[r2SCAN+rVV10] Ba₃Cu₂Ge₂ in Immm: ΔHf = -0.41 eV/atom
[HSEsol] strontium sulphate in Cmcm: ΔHf = -2.42 eV/atom; vs measured: SrSO4 (celestite, Pnma): formation enthalpy -1453.2 kJ/mol (298 K)
[r2SCAN] Ni2PtGa3 in P-3m1, no spin: ΔHf = -0.39 eV/atom
[r2SCAN] CaYPS in Pmmn: ΔHf = -2.12 eV/atom
[r2SCAN] WC-type tantalum monocarbide in P-6m2: ΔHf = -0.26 eV/atom; vs measured: TaC (Fm-3m): formation enthalpy -34 kcal/mol (298 K)
[r2SCAN+rVV10] TlIn₂F₇ in Immm: ΔHf = -2.69 eV/atom
[r2SCAN] CaYNi₄ in F-43m: ΔHf = -0.24 eV/atom
[r2SCAN] K₄Cu₂Te₂S in C2/c: ΔHf = -0.89 eV/atom
[r2SCAN] Zr₂NbSi₂ in Cmmm: ΔHf = -0.85 eV/atom
[r2SCAN] SnV₂Br₆ in P222₁: ΔHf = -1.07 eV/atom
[optB86b-vdW] Cu4Zn in I4/mmm: ΔHf = -0.03 eV/atom
[r2SCAN] NaGdOs₃Si₃ in P4/nmm: ΔHf = -0.55 eV/atom
[r2SCAN+U] NiCr2O4 in I41/amd: ΔHf = -2.03 eV/atom; vs measured: NiCr2O4 (phase not stated): formation enthalpy -1392 kJ/mol (298 K)
[r2SCAN] HfPt₅Ga in P4/mmm: ΔHf = -0.93 eV/atom
[r2SCAN+rVV10] Tl₂Ag₂TiTe₄ in P4₂/mcm: ΔHf = -0.42 eV/atom
[r2SCAN] silver tetrachloroaluminate in Cmmm: ΔHf = -1.33 eV/atom